Calculated properties

r2SCAN meta-GGA predicts that ordered Cs0.2K0.8(010) [#12] (t_film = 14.7 Å) (remark: doubtful) has a DOS at EF of 0.779 states/eV per atom. DFT (PBEsol) predicts that the (11-20) face of cesium cadmium arsenide (CsCd4As3) [#166] (t_film = 9.0 Å) has an IP of 3.99 eV. Experiment gives Ag2O (Pn-3m) a band gap of 1.46 eV (p-type). HSEsol predicts that cubic Ag2O [Pn-3m] has a calculated band gap Eg of 1.04 eV. PET-OMAD-S (machine-learned potential) predicts that Pt4SiGe3 [I4mm] has a formation energy from the elements of -0.47 eV per atom. optB88-vdW predicts that the (010) surface of SnSi3 [Fmm2] (9.6 Å film, hydrogen-capped) has a surface energy referenced to the bulk and molecular H2 of 0.311 J/m². DFT-LDA predicts that 1T-PdTe2(10-10) (t_film = 14.0 Å) has a vacuum work function of 5.08 eV. PET-OMat-S (machine-learned potential) gives the (001) surface of MgCuAl2 [Cmcm] (10.6 Å film) a surface energy γ of 1.35 J/m². r2SCAN meta-GGA gives the (010) face of yttrium scandium indium nitride (YSc3InN5) [#44] (t_film = 6.9 Å) a conduction band minimum below the vacuum level of 2.66 eV.